{"formula": "ordered Sc2Hf0.5Zr0.5In", "sg": "I4/mmm", "xc": "r2SCAN", "density of states N(E) averaged over approximately E_F ± 0.4 eV [states/eV per atom]": 0.898, "frequency of the highest optical mode at Γ in the computed cell [cm^-1]": 234.5, "ΔE_mix vs. P4/mmm Sc2ZrIn and P4/mmm Sc2HfIn [meV atom⁻¹]": 0.765}
{"formula": "wurtzite BP", "case": "-1.6% uniaxial strain parallel to [11-20]", "xc": "CAM-B3LYP", "calculated bandgap [eV]": 4.6, "experimental value": "unstrained BP (adamantine, F-43m): band gap = 2.0 eV (300 K)"}
{"formula": "Mn2PtGe", "sg": "P4/mmm", "case": "-3.6% uniaxial strain along [100], other dimensions held", "xc": "SCAN", "total magnetic moment per atom [μB/atom]": 1.9}
{"formula": "NbFe2Ni", "sg": "P4/mmm", "case": "at 2.5 GPa", "xc": "r2SCAN", "total magnetic moment per atom [μB/atom]": 0.7}
{"formula": "Ca2Pd3Sn2", "sg": "R3m", "xc": "LDA", "density of states N(E) averaged over approximately E_F ± 0.2 eV [states/eV per atom]": 0.554}
{"formula": "Ga2InAsS3", "sg": "Cm", "xc": "PBEsol", "remark": "doubtful", "directional harmonic mean hole mass ⟨1/m_h*⟩⁻¹ [mₑ]": 0.656}
{"formula": "ZrAuCu4", "sg": "P6/mmm", "xc": "PBEsol", "lowest zone-center optical phonon frequency (negative if imaginary) [cm^-1]": 61.08}
{"formula": "BeHgSn2As4", "sg": "I-4", "xc": "PBEsol", "lowest zone-center optical phonon frequency (negative if imaginary) [cm^-1]": 45.16}
{"formula": "Ir2CdGa", "sg": "P4/mmm", "xc": "MACE-MPA-0 (machine-learned potential)", "remark": "doubtful: it relaxed to a cell whose proportions differ from the given one's by over 8%", "lowest zone-center optical phonon frequency (negative if imaginary) [cm^-1]": 71.62}
{"formula": "Si", "sg": "Ia-3", "case": "at 2 GPa", "xc": "WC", "remark": "without LO-TO splitting", "highest-frequency Γ mode without LO–TO splitting [cm^-1]": 479, "experimental value": "Si (Fd-3m) at ambient pressure: highest zone-centre phonon = 520 cm⁻¹ (Raman scattering)"}
{"formula": "W5Nb4", "sg": "C2/m", "xc": "PBEsol", "K_0 [GPa]": 256}
{"formula": "Nb2AlC", "sg": "R3m", "xc": "RPA@r2SCAN", "formation energy from the elements [eV/atom]": -0.6}
{"formula": "Ba2Cu3S5", "sg": "Cmmm", "case": "+3% (001) biaxial strain, out-of-plane dimension fixed", "xc": "r2SCAN", "remark": "without LO-TO splitting", "highest-frequency Γ mode without LO–TO splitting [cm^-1]": 338}
{"formula": "TiSi3C4", "sg": "R3m", "xc": "PBEsol", "electron effective mass [mₑ]": 0.91}
{"formula": "ordered Hg0.25Cd0.75S0.75Te0.25", "sg": "R3m", "xc": "HSE06", "calculated E_g^dir [eV]": 0.218}
{"formula": "Ge6S5Se", "sg": "C2/m", "xc": "PET-MAD-S 1.6 (machine-learned potential)", "lowest zone-center optical phonon frequency (negative if imaginary) [cm^-1]": -140.0}